{"formula": "NbV4Rh5", "sg": "P4/mmm", "xc": "DFT-r2SCAN", "formation enthalpy [eV per atom]": -0.41}
{"formula": "BaMn2In2", "sg": "I4/mmm", "xc": "vdW-DF-cx", "formation enthalpy [eV per atom]": 0.18}